Calculated properties

Crystal; Space group; Theory; Result
MoFeAs₂; #26; r²SCAN; "Fe–As nearest-neighbor distance 2.44 Å; Mo–As nearest-neighbor distance 2.49 Å"
Y₆CTe₅; #12; r2SCAN+rVV10; "plasma frequency 2.78 eV; root-mean-square Fermi velocity 3.75 ×10⁵ m/s; ρ·λ 24.9 ×10⁻¹⁶ Ω m²; ωp,min 2.71 eV; highest plasma frequency ωp in any direction 2.87 eV; ρ × λ (best axis) 24.5 ×10⁻¹⁶ Ω m²"